Calculated properties

Formula & System & Functional & Remark & Result \\
\hline
amorphous In-Zn oxide (In:Zn = 2:1) & In atom (with a share of the trapped electrons; neighbours O at 2.10, 2.12, 2.15 and 2.16 Å; nearest metal In at 2.80 Å; 2.28 Å from the defect) at an O vacancy (charge 0; the missing O was bonded to 3 In; nearest metals In at 1.7 Å, In at 2.3 Å, In at 2.5 Å, In at 3.0 Å and In at 3.2 Å) & HSE06 on r²SCAN geometries & such values missed their lab check, which had only other elements; a learned potential made the glass; the structure isn't a minimum in HSE06; the sign means little, as η is near 1 & nuclear quadrupole interaction constant C_Q(¹¹⁵In) -103 MHz; EFG tensor asymmetry 0.93 \\
amorphous In-Ga oxide (In:Ga = 3:1) & In atom (bonded to 5 O; 2.90 Å from the defect) at interstitial H (charge +1; as a hydroxyl; nearest metals In at 2.6 Å, Ga at 2.6 Å, Ga at 2.7 Å, In at 2.9 Å and In at 2.9 Å) & HSE06 on r²SCAN geometries & such values missed their lab check, which had only other elements; a learned potential made the glass & nuclear quadrupole interaction constant C_Q(¹¹⁵In) -104 MHz \\
a-In-Ga-O (cation ratio In:Ga = 2:1) & In atom (with a share of the trapped electrons; neighbours O at 2.15, 2.28, 2.38 and 2.41 Å; nearest metal In at 3.02 Å; 3.02 Å from the defect) at interstitial H (charge -1; as a hydroxyl; nearest metals In at 2.8 Å, In at 2.8 Å, In at 3.0 Å, In at 3.0 Å and In at 3.2 Å) & LAK on r²SCAN geometries & such values missed their lab check, which had only other elements; a learned potential made the glass; metals trap two of the electrons, and in HSE06 such forms are almost never as stable as charge +1; includes a lasting rearrangement of the glass & nuclear quadrupole interaction constant C_Q(¹¹⁵In) -366 MHz; EFG tensor asymmetry 0.27 \\
amorphous In2O3 & In atom (bonded to 5 O; 3.72 Å from the defect) at interstitial H (charge -1; as a hydroxyl; nearest metals In at 2.6 Å, In at 2.7 Å, In at 2.7 Å, In at 2.8 Å and In at 2.9 Å) & HSE06 on r²SCAN geometries & such values missed their lab check, which had only other elements; a learned potential made the glass; it may ionize in a larger cell; metals trap two of the electrons, and in HSE06 such forms are almost never as stable as charge +1; includes a lasting rearrangement of the glass & nuclear quadrupole interaction constant C_Q(¹¹⁵In) -239 MHz \\
a-In-Zn-O (cation ratio In:Zn = 5:1) & In atom (bonded to 6 O at 2.07 to 2.36 Å), quenched sample no. 4, free of defects & DFT (r2SCAN) & such values missed their lab check, which had only other elements; a learned potential made the glass & nuclear quadrupole interaction constant C_Q(¹¹⁵In) -235 MHz; EFG tensor asymmetry 0.83 \\